Calculated properties

CH₃CH₂I* → CH₂CH₂I* + H* on Rh(111) precovered with 9.9 F/nm², lateral cell area: 1.01 nm² by r2SCAN+rVV10//rev-vdW-DF2 (remark: the same calculation in rev-vdW-DF2 missed its lab check on clean surfaces' barriers; the barrier may be too high, as the path starts above the reactants' lowest state; any barrier to entering the layer is left out; the slab's lower magnetic state isn't used) => energy of the transition state relative to the gas-phase reactant -0.89 eV
Br loss from SiBr₃Cl* to give SiBr₂Cl* and Br* on the Si-terminated (10-11) facet of hexagonal-phase MoSi₂ by RPBE//rev-vdW-DF2 (remark: the surface itself rearranges) => energy of the transition state relative to the gas-phase reactant 1.16 eV
H₂O* → OH* + H* on Mo(321) precovered with 6.3 I/nm², lateral cell area: 1.11 nm² by optB88-vdW//rev-vdW-DF2 (remark: the same calculation in rev-vdW-DF2 missed its lab check on clean surfaces' barriers; any barrier to entering the layer is left out) => energy of the transition state relative to the gas-phase reactant -0.17 eV
reaction IrCp(CO)2* → IrCp(CO)* + CO* on Ir(111) precovered with 5.0 O per nm², lateral cell area: 1.61 nm² by RPBE//rev-vdW-DF2 => energy of the transition state relative to the gas-phase reactant 0.11 eV
the reaction CH3CH2OH* → CH2CH2OH* + H* on Ru(0001) precovered with 9.8 CO per nm², 1.02 nm² cell by RPBE//rev-vdW-DF2 (remark: any barrier to entering the layer is left out) => energy of the transition state relative to the gas-phase reactant 1.87 eV
reaction Co(acac)2* → Co(CH3C(O)CHC(CH2)O)(acac)* + H* on Co/Si-terminated CoSi(100) precovered with 1.9 acac per nm², 1.56 nm² cell, acac: acetylacetonate by RPBE//rev-vdW-DF2 (remark: any barrier to entering the layer is left out) => energy of the transition state relative to the gas-phase reactant 2.88 eV
Si₂H₆* → 2 SiH₃* step on the Ni/Si-terminated NiSi(111) surface at a precoverage of 8.6 CO per nm², lateral cell area: 1.16 nm² by r2SCAN+rVV10//rev-vdW-DF2 (remark: the same calculation in rev-vdW-DF2 missed its lab check on clean surfaces' barriers; the saddle has no imaginary mode on a rigid slab; the surface itself rearranges; the layer rearranges into a higher form than its reference, and a lower one may exist; DFT didn't follow the whole path) => energy of the transition state relative to the gas-phase reactant 1.48 eV